Bi2Tl in No. 191 was studied in DFT (PBEsol), where its density equals 11.26 g/cm³, its energy above competing phases equals -17 meV/atom and its states at Fermi level equals 0.49 per eV per atom.

As4Ca4FNa5O16 in No. 82 was studied in r2SCAN meta-GGA, where its density equals 3.59 g/cm³, its energy above competing phases equals 21 meV/atom and its cohesive energy equals 4.71 eV/atom.

Within r2SCAN meta-GGA, ordered Na0.75Li0.25N3 in No. 89 is found to have a density of 2.11 g/cm³, an energy above competing phases of 60 meV/atom and a cohesive energy of 3.98 eV/atom.

C18Fe12Y11 in No. 139 was studied in r2SCAN meta-GGA, where its density equals 6.18 g/cm³, its energy above competing phases equals 154 meV/atom, its cohesive energy equals 5.98 eV/atom and its states at Fermi level equals 0.27 per eV per atom.

Within r2SCAN meta-GGA, AlBaGe in No. 187 is found to have a density of 4.61 g/cm³, an energy above competing phases of -22 meV/atom, a cohesive energy of 3.74 eV/atom and a states at Fermi level of 0.46 per eV per atom.

Ag2FeMg2O12P3 in No. 15 was studied in r2SCAN+U, where its density equals 4.58 g/cm³ and its energy above competing phases equals -1 meV/atom.

As2Ga4NiRb in No. 166 was studied in r2SCAN meta-GGA, where its density equals 5.63 g/cm³, its energy above competing phases equals 35 meV/atom, its cohesive energy equals 3.23 eV/atom and its states at Fermi level equals 0.11 per eV per atom.

NiO8Pd3 in No. 212 was studied in r2SCAN meta-GGA, where its density equals 5.71 g/cm³, its energy above competing phases equals 28 meV/atom and its cohesive energy equals 3.84 eV/atom.

Within r2SCAN+rVV10, Nb5Ni4P4 in No. 87 is found to have a density of 7.95 g/cm³, an energy above competing phases of -49 meV/atom, a cohesive energy of 6.15 eV/atom and a states at Fermi level of 0.41 per eV per atom.

Cu7O5Rb3 in No. 190 was studied in r2SCAN+U, where its density equals 4.75 g/cm³ and its energy above competing phases equals 114 meV/atom.

Within r2SCAN meta-GGA, C3Nb4Si MAX phase is found to have a density of 7.19 g/cm³, an energy above competing phases of 57 meV/atom, a cohesive energy of 7.27 eV/atom and a states at Fermi level of 0.45 per eV per atom.

Within r2SCAN meta-GGA, BaBiRb in No. 129 is found to have a density of 4.46 g/cm³ and a cohesive energy of 2.53 eV/atom.